Calculated properties

GGA-PBEsol gives GaFe (Cmcm) (remark: not the ground state) a density of states within about 0.2 eV of the Fermi level of 0.941 states/eV per atom, a mean Fermi velocity of 2.588 10⁵ m/s, a spin polarisation near the Fermi level of -55.65 % and a largest spin moment on one atom of 1.926 μB.
r2SCAN+D3(BJ)-ATM predicts that ScZrLa₂Ge₂ (Immm) has a density of states within about 0.2 eV of the Fermi level of 1.232 states/eV per atom.
HSE06 hybrid DFT predicts that Pd₂TiSb (P4/mmm) has a density of states within about 0.2 eV of the Fermi level of 0.371 states/eV per atom, a mean Fermi velocity of 4.353 10⁵ m/s, a shear modulus (Hill average) of 53.52 GPa, a Young's modulus (Hill average) of 144.4 GPa, an elastic constant C11 of 216.9 GPa and an elastic constant C12 of 146.0 GPa.
DFT-LDA predicts that Mo₃VN₄ (P6̄m2) (under +2.4% shear between [0001] and [11̄00]) has a density of states within about 0.2 eV of the Fermi level of 0.374 states/eV per atom.